| Crystal | Symmetry | Case | Theory | Result |
|---|---|---|---|---|
| LaGaH4F2 | I4/mmm, tetragonal | cell parameters taken from LuGaH4F2 | HSE06 | computed bandgap energy 2.15 eV |
| TaAsTe | P4/nmm, tetragonal | - | PBEsol | atomic volume 21.6 Å³ per atom |
| GdCu2 | Imma | +1.5% biaxial strain in the (001) plane | SevenNet-l3i5 (machine-learned potential) | atomic volume 18.6 Å³ per atom |
| WSnO4 | Pnna, orthorhombic | shear strain of +3.6% between the [010] and [001] directions | PBEsol | directionally averaged hole effective mass (harmonic mean) 1.409 m_0; energy relative to the unstrained structure 3.349 meV atom⁻¹; shear stress τ 2.185 GPa |